Computed values

r2SCAN+rVV10 gives a surface O atom (bonded to Ir, and to Si of the adsorbate; 0.8 Å above the adsorbate-free surface's top heavy atom) beside intact adsorbed SiF2 on Ir(111)-(2×2) with 0.25 ML of O in fcc sites (coverage 0.98 × 10¹⁴ cm⁻²) (remark: a bond of the surface opens) an oxygen–iridium bond length of 2.01 Å and a bond length between surface O and adsorbate Si of 1.63 Å.